First-principles data

Within DFT (PBEsol), ZrCo₅NiGe₆ (Cmm2) (biaxially strained by +1% in the (010) plane) is found to have a volume per atom of 13.0 Å³/atom.
Within DFT (PBEsol), MgLi2GeS4 (I-42m) (on the lattice of MgLi2SnS4) is found to have an effective mass of electrons of 0.34 m_0.
Na₃PS₄ (sodium thiophosphate) (Pmn2₁) was studied in r2SCAN meta-GGA, where its E_form equals -1.02 eV per atom.
Within DFT (PBEsol), FeNi5 (Cmmm) is found to have a volume per atom of 10.5 Å³/atom.
Measurements on unstrained Ti3In (D0_19 (Ni3Sn type), P63/mmc) find a = 5.92 Å (298 K, X-ray diffraction). Ni3Sn-type Ti₃In (biaxially strained by -1% in the (0001) plane) was studied in r2SCAN meta-GGA, where its a-axis length equals 5.844 angstrom, its lattice constant c equals 4.802 angstrom, its D_calc equals 6.044 g/cm3, its mean nearest-neighbour (NN) spacing equals 2.913 angstrom, its distance from titanium to the closest atom in its first coordination shell equals 2.910 angstrom and its maximum distance from Ti to its first-shell neighbors equals 2.938 angstrom.
Within SG4, C₁₀H₁₀O₄Te₂ (P-1) (at 1.5 GPa) (remark: doubtful: the cell may not be fully relaxed) is found to have an effective mass of electrons of 1.67 m_0.
Within r2SCAN meta-GGA, ScAlTa2O8 (I-4) is found to have a D_calc of 7.602 g/cm3, a mean nearest-neighbour (NN) spacing of 1.885 angstrom, an a-axis length of 4.885 angstrom, a lattice constant c of 10.28 angstrom and a mean distance d_avg of the 8 nearest atoms from the Sc site of 2.237 angstrom.
Within r2SCAN+D3(BJ), C₆H₁₄P₄O₄Te₂ (P-1) is found to have a calculated bandgap of 0.66 eV.
CdI₃ (C2) (biaxially strained by +2.4% in the (100) plane) was studied in PET-MAD-S 1.6 (machine-learned potential), where its volume per atom equals 46.8 Å³/atom.
Within DFT (PBEsol), Fr₃RbBrCl₃ (Amm2) is found to have a Hill-averaged shear modulus G_H of 6.30 GPa, a VRH-averaged elastic modulus E of 16.47 GPa, a median optical transition energy of 9.687 eV, a Voigt-Reuss-Hill Poisson ratio ν_VRH of 0.307 and a longitudinal sound velocity v_l (polycrystalline) of 2.225 km/s.
Within DFT-LDA, PtPdSi₂ (P2₁/m) is found to have a calculated bandgap of 0.00 eV.
Within AM05, Ba2UMnS6 (Fm-3m) is found to have a calculated bandgap of 0.15 eV.